P in place of one Ti atom 0.4 Å below the Si/Ti-terminated TiSi(210) surface, axes b < c < a / rev-vdW-DF2 (remark: this method missed its lab check on pure metals) / substitution energy (P taken from gaseous PH3 minus 3/2 H2, Ti returned to solid Ti): 1.44 eV / segregation energy (from the like site 5.1 Å deep, negative if this site is favored): -1.73 eV
Ti in place of one Si atom 4.5 Å below the Si-terminated CoSi2(111) surface / r2SCAN+rVV10 on rescaled rev-vdW-DF2 geometries (remark: the same calculation in rev-vdW-DF2 missed its lab check on pure metals; the thin clean slab is slightly more stable with its upper planes slid) / substitution energy (Ti taken from solid Ti, Si returned to solid Si): 0.00 eV / segregation energy (from the like site 6.1 Å deep, negative if this site is favored): 0.04 eV
In in place of one Ni atom in the top plane of the ferromagnetic Ni(111) surface / rev-vdW-DF2 (remark: this method missed its lab check on pure metals) / substitution energy (In taken from gaseous InH3 minus 3/2 H2, Ni returned to ferromagnetic solid Ni): -3.35 eV / segregation energy (from the like site 4.0 Å deep, negative if this site is favored): -1.63 eV
Ag in place of one Nb atom 4.6 Å below the Nb(110) surface / r2SCAN+rVV10 on rescaled rev-vdW-DF2 geometries (remark: the same calculation in rev-vdW-DF2 missed its lab check on pure metals) / substitution energy (Ag taken from solid Ag, Nb returned to solid Nb): 0.50 eV
Ge on Ta's site in amorphous TaN, mean over sites / PBEsol on r2SCAN geometries (remark: not checked against measurements; a learned potential made the glass; the glass settled further at some sites) / substitution energy (against bulk Ge and bulk Ta): 2.76 eV
Ta_Si in Mo3Si(110) (Si-terminated, top-plane site) / RPBE on rescaled rev-vdW-DF2 geometries (remark: the same calculation in rev-vdW-DF2 missed its lab check on pure metals) / substitution energy (Ta taken from solid Ta, Si returned to solid Si): 2.32 eV / segregation energy (from the like site 3.2 Å deep, negative if this site is favored): 0.65 eV
Zn in place of one Nb atom 4.1 Å below the Si-terminated NbSi2(10-12) surface / rev-vdW-DF2 (remark: this method missed its lab check on pure metals) / substitution energy (Zn taken from solid Zn, Nb returned to solid Nb): 3.61 eV
O in place of one Ni atom 1.4 Å below the Al-terminated NiAl(100) surface, O relaxes off the site / rev-vdW-DF2 (remark: this method missed its lab check on pure metals; the clean slab may be magnetic) / substitution energy (O taken from gaseous H2O minus H2, Ni returned to ferromagnetic solid Ni): -1.14 eV
arsenic incorporated substitutionally at one site in the highest atomic plane of the stepped molybdenum (321) surface / rev-vdW-DF2 (remark: this method missed its lab check on pure metals) / substitution energy (As taken from gaseous AsH3 minus 3/2 H2, Mo returned to solid Mo): -3.28 eV / segregation energy (from the like site 4.0 Å deep, negative if this site is favored): -2.92 eV
one fluorine atom incorporated in gamma-phase TiAl at the aluminum lattice site 5.5 Å below the (110) surface terminated by aluminum, (hkl) based on the 4-atom cell, F displaced from the site after relaxation / rev-vdW-DF2 (remark: this method missed its lab check on pure metals) / substitution energy (F taken from gaseous HF minus ½ H2, Al returned to solid Al): 1.57 eV
As substituting for one Ir atom at a depth of 1.8 Å in Ir(100) / BEEF-vdW on rescaled rev-vdW-DF2 geometries (remark: the same calculation in rev-vdW-DF2 missed its lab check on pure metals; the real surface reconstructs, unlike this one; metastable, as a structure with a displaced host atom lies lower) / substitution energy (As taken from gaseous AsH3 minus 3/2 H2, Ir returned to solid Ir): 0.58 eV / segregation energy (from the like site 3.8 Å deep, negative if this site is favored): -0.19 eV
one carbon atom incorporated on the nickel sublattice of NiSi2 at 0.7 Å below the silicon-terminated (111) face, optimized geometry has C off its nominal site / RPBE on rescaled rev-vdW-DF2 geometries (remark: the same calculation in rev-vdW-DF2 missed its lab check on pure metals) / substitution energy (C taken from gaseous CH4 minus 2 H2, Ni returned to ferromagnetic solid Ni): 5.14 eV
Cu substituting for one Rh atom at a depth of 5.2 Å in Rh(110) / rev-vdW-DF2 (remark: this method missed its lab check on pure metals) / substitution energy (Cu taken from solid Cu, Rh returned to solid Rh): 0.30 eV
In in place of one Pd atom in the top plane of the Pd(100) surface / r2SCAN+rVV10 on rescaled rev-vdW-DF2 geometries (remark: the same calculation in rev-vdW-DF2 missed its lab check on pure metals) / substitution energy (In taken from gaseous InH3 minus 3/2 H2, Pd returned to solid Pd): -4.41 eV / segregation energy (from the like site 3.9 Å deep, negative if this site is favored): -0.22 eV
Cu in place of one Ta atom 1.3 Å below the Al-terminated Al3Ta(110) surface, Cu relaxes off the site / BEEF-vdW on rescaled rev-vdW-DF2 geometries (remark: the same calculation in rev-vdW-DF2 missed its lab check on pure metals) / substitution energy (Cu taken from solid Cu, Ta returned to solid Ta): 1.41 eV / segregation energy (from the like site 4.0 Å deep, negative if this site is favored): -0.11 eV
Ru in place of one N atom 2.4 Å below the N-terminated ε-TaN(10-11) surface, Ru relaxes off the site / rev-vdW-DF2 (remark: this method missed its lab check on pure metals; metastable, as a structure with a displaced host atom lies over 1 eV lower) / substitution energy (Ru taken from solid Ru, N returned to gaseous NH3 minus 3/2 H2): 6.34 eV / segregation energy (from the like site 4.8 Å deep, negative if this site is favored): -0.61 eV